{"formula": "underdense amorphous InGaZnO₄ of density 4.75 g/cm³", "case": "24 Zn atoms, quenched structure 7, no defects", "xc": "HSE06 on r²SCAN geometries", "remark": "such values missed their lab check; a learned potential made the glass", "average magnitude of the ⁶⁷Zn quadrupole coupling constant C_Q over all Zn atoms [MHz]": 27.9, "average absolute nuclear quadrupole coupling constant (C_Q) of ⁶⁷Zn for the 3 sites with 3-fold oxygen coordination [MHz]": 53.1, "average absolute nuclear quadrupole coupling constant (C_Q) of ⁶⁷Zn for the 21 sites with 4-fold oxygen coordination [MHz]": 24.2}